First-principles data

Q: What does DFT-HSE06 give for a substitutional Na impurity at the Al site (Na_{Al}) in ordered AlSb₀.₅As₀.₅ (P4̄m2, No. 115) (chemically ordered alloy) (remark: this charge state isn't settled)?
A: The distance from the Na atom to its nearest neighbour, As (charge +1) is 2.65 Å and the displacement of the Na atom from the lattice site (charge +1) is 1.04 Å.